DFT results

Compound; Symmetry; System; Theory; Density of states N(E) averaged over approximately EF ± 0.4 eV [states/eV per atom]
rhombohedral Ti2InS; R-3m; substitutional Hf impurity at the Ti site (Hf_Ti), 1 of 14 replaced; r²SCAN+SOC; 0.786
rhombohedral HfZrCS; R3m; neutral S self-interstitial (S_i), 28-atom host supercell; DFT-r2SCAN; 0.197
MgTi5Ni6; C2/m; Ag substituting for Ti (site 2 of 3), 1 in 10; DFT-PBEsol; 0.912
Ti4GaC3; P63/mmc; Nb substituting for Ti (3-fold site), 3.12% Nb; DFT-r2SCAN; 0.248
Sr4SbTe3; Pm-3m; Sn substituting for Sb, 1 in 4; DFT-PBEsol; 0.469
Hf2VPtN; P4/mmm; -; DFT (LDA); 0.725
Mg2Ge2S3Te3; Cm; -; DFT-PBEsol; 0.272
orthorhombic Sc4AgAl3; Pmmm; neutral Sc vacancy (V_Sc) (next to 2 Ag and 6 Al), 32-atom host supercell; DFT-PBEsol; 0.703